| formula | symmetry | system | functional | remark | result |
|---|---|---|---|---|---|
| clean Pd(111) surface | - | C atom (bonded to 3 H and C; one of 2 alike) of intact adsorbed iPrOH, surface coverage 0.95 nm⁻² | r2SCAN ΔSCF on r2SCAN+rVV10 geometries | not checked against measurements | core-level C 1s binding-energy shift (relative to C bonded to 3 H and C in gaseous iPrOH, a mean over 2 such atoms, after adding the adsorbate-free surface's work function) -1.09 eV; initial-state part of the C 1s shift (relative to C bonded to 3 H and C in gaseous iPrOH, a mean over 2 such atoms, after adding the adsorbate-free surface's work function) 1.17 eV; final-state (screening) part of the C 1s shift (relative to C bonded to 3 H and C in gaseous iPrOH, a mean over 2 such atoms, after adding the adsorbate-free surface's work function) -2.26 eV |
| Ir(111), with a quarter layer of O in fcc hollows (2×2) | - | C atom (bonded to 3 H and N; one of 2 alike) of intact adsorbed SiH3(NMe2), coverage 0.98 per nm² | r2SCAN ΔSCF on r2SCAN+rVV10 geometries | not checked against measurements; at best metastable, as a reacted form is lower | core-level C 1s binding-energy shift (relative to C bonded to 3 H and N in gaseous SiH3(NMe2), after adding the adsorbate-free surface's work function) -0.77 eV; initial-state part of the C 1s shift (relative to C bonded to 3 H and N in gaseous SiH3(NMe2), after adding the adsorbate-free surface's work function) 1.45 eV; final-state (screening) part of the C 1s shift (relative to C bonded to 3 H and N in gaseous SiH3(NMe2), after adding the adsorbate-free surface's work function) -2.22 eV |
| bare Ge(100), with buckled dimers (p(2×2)) | - | C atom (bonded to H, C and 2 Co) of intact adsorbed dicobalt hexacarbonyl tert-butylacetylene, coverage 0.78 per nm² | r2SCAN ΔSCF on r2SCAN+rVV10 geometries | not checked against measurements; partly dissociated, with a bond stretched by over 18%; less sure, as electrons probably drifted into a level that the hole pulls down | core-level C 1s binding-energy shift (relative to C bonded to H, C and 2 Co in gaseous CCTBA) -1.50 eV; final-state (screening) part of the C 1s shift (relative to C bonded to H, C and 2 Co in gaseous CCTBA) -1.79 eV |
| bare silicon (111) in the adatom and rest-atom (2×2) reconstruction | - | C atom (in C5H7O2; bonded to O and 2 C; one of 2 alike) of reacted acetylacetone (enol) (split into C5H7O2 (on Si) and H (on Si)), surface coverage 0.65 nm⁻² | r2SCAN ΔSCF on r2SCAN+rVV10 geometries | not checked against measurements; the real surface's full reconstruction is left out; other products may be lower; less sure, as electrons probably drifted into a level that the hole pulls down | core-level C 1s binding-energy shift relative to C bonded to O and 2 C in gaseous Hacac, C-O 1.25 Å, C-C 1.43 to 1.50 Å -1.79 eV; final-state (screening) part of the C 1s shift (relative to C bonded to O and 2 C in gaseous Hacac, C-O 1.25 Å, C-C 1.43 to 1.50 Å) -3.64 eV |
| bare (111) face of Cu2O | - | C atom (bonded to 3 H and C) of intact adsorbed EtOH, surface coverage 0.81 nm⁻² | PBEsol ΔSCF on r2SCAN+rVV10 geometries | not checked against measurements; another termination may be more stable; the surface is metastable, as it has a lower form; includes a rearrangement of the slab | core-level C 1s binding-energy shift relative to C bonded to 3 H and C in gaseous EtOH -0.47 eV |
| β-Si3N4(0001) with 6.0 F and 6.0 NH per nm² | - | C atom (in C6H18N3Zr; bonded to 3 H and N; one of 6 alike) of reacted Zr(NMe2)4 (split into C6H18FN3Zr (with F from the slab, with no bond to the surface) and C2H6N (on Si)), coverage 0.67 per nm² | HSE06 ΔSCF on r2SCAN+rVV10 geometries | not checked against measurements; other products may be lower | C 1s BE shift relative to the average over 8 C atoms with 3 H and one N neighbor in free Zr(NMe2)4 molecules 0.07 eV |
| 4H-SiC | P63mc | Sc on Si's site next to Si on C's site, 4H polytype, charge +1, on the Si site with 4 C at 1.88 to 1.89 Å and the C site with 4 Si at 1.88 to 1.90 Å, atom: C with 3 Si at 1.83 to 1.84 Å and 1 Sc at 2.14 Å, 2.1 Å from the defect | PBEsol ΔSCF on r2SCAN geometries | such values missed their lab check | C 1s core-level shift relative to the same site in the perfect crystal -0.49 eV; C 1s BE shift referenced to the mean over C sites in the pristine host -0.52 eV |
| hydroxylated α-Al2O3(0001) slab carrying 15.3 bridging OH groups per square nanometer of surface | - | C atom (in C6H6N; bonded to H and 2 C; one of 5 alike) of the adsorbed product of the step OH* + aniline → NHPh* + H2O, surface coverage 0.73 nm⁻² | HSE06 ΔSCF on r2SCAN+rVV10 geometries | not checked against measurements; the product may have lower forms | core-level C 1s binding-energy shift (relative to C bonded to H and 2 C in gaseous aniline, C-C 1.39 to 1.40 Å) -1.49 eV |
| hydroxylated monoclinic HfO2(-111), with 2.3 terminal OH and 2.3 bridging OH per nm² | - | C atom (in C6H15O3Ti; bonded to H, O and 2 C; one of 2 alike) of the adsorbed product of the step O-Ti(OiPr)3* + H2O → O-Ti(OH)(OiPr)2* + iPrOH (earlier: Ti(OiPr)4 binds at O-H and loses OiPr as iPrOH), coverage 0.76 per nm² | PBEsol ΔSCF on r2SCAN+rVV10 geometries | not checked against measurements; the product may have lower forms | core-level C 1s binding-energy shift (relative to C bonded to H, O and 2 C in gaseous Ti(OiPr)4) -0.49 eV |
| model of the nitrided SiO2–4H-SiC(11-20) interface | - | added C atom (bonded to 4 C at 1.65 to 1.67 Å; 6.8 Å into the 4H-SiC from the interface) at C on Si's site (charge 0; 6.8 Å into the 4H-SiC from the interface) in a stack | r2SCAN ΔSCF on HSE06 geometries | atoms' shifts narrowly missed their lab check; one small model of the interface | C 1s XPS chemical shift from the mean binding energy in the defect-free 4H-SiC interior 3.36 eV |
| clean Mo(110) surface | - | C atom (bonded to H, 2 C and Ru, and to Mo of the surface) of intact adsorbed Ru(EtCp)2, surface coverage 0.89 nm⁻² | RPBE ΔSCF on r2SCAN+rVV10 geometries | not checked against measurements; partly dissociated, with a bond stretched by over 18% | ΔEB(C 1s) after adding the work function Φ of the adsorbate-free surface, relative to C bound to H, 2 C and Ru in gaseous (EtCp)2Ru (1.43, 1.43 and 2.18 Å from its non-H neighbors) -1.11 eV |
| α-cristobalite SiO2(101) with 4.9 Q³ silanols/nm² | - | C atom (in C4H12N2Si; bonded to 3 H and N; one of 4 alike) of the adsorbed product of the step O-SiH(NMe2)2* + H → O-Si(NMe2)2* + H2 (earlier: SiH(NMe2)3 binds at O-H and loses NMe2 as HNMe2), surface coverage 0.61 nm⁻² | r2SCAN ΔSCF on r2SCAN+rVV10 geometries | not checked against measurements; the product may have lower forms | C 1s BE shift relative to C coordinated to 3 H and one N in tris(dimethylamino)silane (TDMAS) vapor -0.03 eV |
| clean amorphous InGaZnO4 | - | C atom (bonded to H and 2 C, and to Zn of the surface; one of 2 alike) of adsorbed InCp (with a ligand detached from its metal), surface coverage 0.86 nm⁻² | r2SCAN ΔSCF on r2SCAN+rVV10 geometries | not checked against measurements; one small patch, and a learned potential made the glass; partly dissociated, with a bond stretched by over 18% | core-level C 1s binding-energy shift (relative to C bonded to H, 2 C and In in gaseous InCp) 0.05 eV; initial-state part of the C 1s shift (relative to C bonded to H, 2 C and In in gaseous InCp) 1.05 eV; final-state (screening) part of the C 1s shift (relative to C bonded to H, 2 C and In in gaseous InCp) -1.00 eV |
| hydroxylated (-111) surface of monoclinic ZrO2 with 4.5 bridging OH groups per nm² | - | C atom (bonded to 2 H, N and C; one of 4 alike) of intact adsorbed Zr(NEtMe)4, surface coverage 0.75 nm⁻² | HSE06 ΔSCF on r2SCAN+rVV10 geometries | not checked against measurements; a bond of the surface opens | shift in C 1s binding energy relative to C bonded to 2 H, N and C in gas-phase Zr(NEtMe)4 (TEMAZ) -0.91 eV |
| bare (110) surface of rutile TiO2 | - | C atom (in CH3; bonded to 3 H, and to Ti of the surface) of the adsorbed product of the step InMe3 → InMe2* + Me*, surface coverage 0.87 nm⁻² | r2SCAN ΔSCF on r2SCAN+rVV10 geometries | not checked against measurements; the product may have lower forms | C 1s core-level shift relative to C bonded to 3 H and In in gas-phase InMe3 -0.81 eV; initial-state effect on the C 1s CLBE shift, referenced to C bonded to 3 H and In in InMe3 vapor 0.74 eV; ΔBE_FS(C 1s) vs. C bonded to 3 H and In in gas-phase In(CH3)3 -1.55 eV |
| bare Al(111) | - | C atom (in C6MoO5; bonded to Mo, and to 3 Al of the surface) of reacted Mo(CO)6 (split into C6MoO5 (on Al) and O (on Al)), coverage 0.91 per nm² | r2SCAN ΔSCF on r2SCAN+rVV10 geometries | not checked against measurements; other products may be lower | C 1s core-level shift (work function of the adsorbate-free surface added) with respect to C bound to O and Mo in gaseous molybdenum hexacarbonyl -7.96 eV; initial-state part of the C 1s shift (relative to C bonded to O and Mo in gaseous hexacarbonylmolybdenum, after adding the adsorbate-free surface's work function) -4.27 eV; final-state (screening) part of the C 1s shift (relative to C bonded to O and Mo in gaseous hexacarbonylmolybdenum, after adding the adsorbate-free surface's work function) -3.69 eV |
| bare (100) face of TiN | - | C atom (in C2H5; bonded to 3 H and C) of the adsorbed product of the step GaEt3 → GaEt2* + Et*, surface coverage 0.86 nm⁻² | PBEsol ΔSCF on r2SCAN+rVV10 geometries | not checked against measurements; the product may have lower forms | C 1s CLS (reference: C bonded to 3 H and C in gas-phase Et3Ga, work function φ of the adsorbate-free surface added) -2.43 eV |
| gaseous N,N'-dimethylacetamidine (HMe-amd) | - | C atom (bonded to 2 N and C), one molecule in free space | all-electron r2SCAN ΔSCF on r2SCAN+rVV10 geometries | - | ΔEB(C 1s) relative to C bound to 4 H in CH4(g) 1.20 eV |
| bare W(110) | - | C atom (bonded to 2 H and C, and to 2 W of the surface) of intact adsorbed C2H4, coverage 0.88 per nm² | RPBE ΔSCF on r2SCAN+rVV10 geometries | not checked against measurements | EB(C 1s) + Φ(adsorbate-free surface) − EB(C 1s, C bonded to 2 H and C in C2H4 gas) -1.96 eV |
| bare (10-10) face of AlN | - | C atom (bonded to 3 H and C; 2.4 Å above the adsorbate-free surface's top heavy atom; one of 2 alike) of intact adsorbed AlEt3, surface coverage 1.08 nm⁻² | PBEsol ΔSCF on r2SCAN+rVV10 geometries | not checked against measurements; partly dissociated, with a bond stretched by over 18%; at best metastable, as a reacted form is lower | EB(C 1s) − EB(C 1s of C bonded to 3 H and C in gaseous AlEt3) -0.55 eV |
| clean Cu(111) surface | - | C atom (bonded to 3 H and C; one of 6 alike) of intact adsorbed W(NtBu)2(NMe2)2, surface coverage 0.67 nm⁻² | RPBE ΔSCF on r2SCAN+rVV10 geometries | not checked against measurements; the hole is probably overscreened in this small cell; a charge-transfer final state, so the main line may lie higher | core-level C 1s binding-energy shift (relative to C bonded to 3 H and C in gaseous W(NtBu)2(NMe2)2, after adding the adsorbate-free surface's work function) 0.06 eV |
| clean c-TaN(100) with a distorted structure | - | C atom (bonded to 3 H and O) of intact adsorbed SiMe3(OMe), surface coverage 0.65 nm⁻² | PBEsol ΔSCF on r2SCAN+rVV10 geometries | not checked against measurements; the thin slab distorts; the surface is metastable, as it has a lower form; the slab is probably too thin, so it may be 0.4 eV off; at best metastable, as a reacted form is lower | core-level C 1s binding-energy shift (relative to C bonded to 3 H and O in gaseous SiMe3(OMe), after adding the adsorbate-free surface's work function) -1.25 eV |
| clean Si0.5Ge0.5(100)-p(2×2) with buckled dimers | - | C atom (bonded to 3 H and N; one of 8 alike) of intact adsorbed Hf(NMe2)4, surface coverage 0.82 nm⁻² | r2SCAN ΔSCF on r2SCAN+rVV10 geometries | not checked against measurements; one random arrangement of the alloy; a bond of the surface opens | C 1s core-level shift (CLS) vs. C bonded to 3 H and N in gas-phase TDMAH, averaged over 8 such atoms -0.02 eV; initial-state C 1s chemical shift relative to C bonded to 3 H and N in gaseous Hf(NMe2)4, averaged over 8 such sites 1.34 eV; final-state relaxation contribution to the C 1s BE shift with respect to C bonded to 3 H and N in the gas-phase tetrakis(dimethylamido)hafnium molecule, averaged over 8 such atoms -1.36 eV |
| pristine C54 TiSi2(001) | - | C atom (bonded to N and 3 C) of intact adsorbed Ta(NtBu)(NEt2)3, surface coverage 0.64 nm⁻² | RPBE ΔSCF on r2SCAN+rVV10 geometries | not checked against measurements; the thin slab distorts; the surface is metastable, as it has a lower form; partly dissociated, with a bond stretched by over 18%; at best metastable, as a reacted form is lower; a bond of the surface opens | core-level C 1s binding-energy shift (relative to C bonded to N and 3 C in gaseous Ta(NtBu)(NEt2)3, after adding the adsorbate-free surface's work function) -0.55 eV |